DFT results

1. unsupported 6-cation-layer HfO<sub>2</sub> (110) slab cleaved from the tetragonal P42/nmc phase, top and bottom surfaces each with 1 O swapped for as many NH per 26 Å², Miller indices of the 3.6 × 3.6 × 5.2 Å cell: r²SCAN+rVV10 (remark: not checked against measurements; the film left that phase as it relaxed, and what it became depends on the search; the bare film was held to its symmetry) energy of reaction of the bare film with NH<sub>3</sub> to release H<sub>2</sub>O, per O replaced by NH (exothermic if negative) 0.104 eV
2. a free-standing (100) film of 8 cation layers cut from tetragonal (P42/nmc) Hf0.5Zr0.5O2, indexed on a 3.6 × 3.6 × 5.2 Å cell, Hf and Zr in alternate planes, with 4 H2O taken up on each face per 37 Å² cell: LDA on r²SCAN+rVV10 geometries (remark: the same calculation in r2SCAN+rVV10 missed its lab check; rough, as the bare film leaves this phase) energy of adsorption on the initially bare film, per H<sub>2</sub>O (negative when energetically favoured) -1.395 eV
3. free-standing (001) slab of polar orthorhombic (Pca21) ZrO<sub>2</sub> with 6 cation layers, polar axis [001], (1×2) surface cell of 53 Å² with 3 × (OH⁻ adsorbed on the P+ surface, H⁺ on the P− surface): PBEsol on r²SCAN+rVV10 geometries (remark: not checked against measurements; includes the effect of the field from its faces' net charge; rough, as the bare film leaves this phase) reaction energy relative to the bare film per pair of charges added to the surfaces, with uptake of H<sub>2</sub>O (negative if favorable) -1.869 eV
4. a free-standing (0001) film of 2 cation layers cut from wurtzite (P63mc) GaN, 2×2 cell, with 3 × (F⁻ added on the positive face and H⁺ added on the negative face) per 35 Å² cell: PBEsol on r²SCAN+rVV10 geometries (remark: not checked against measurements; rough, as the bare film leaves this phase) reaction energy relative to the bare film per pair of charges added to the surfaces, with uptake of HF (negative if favorable) -1.662 eV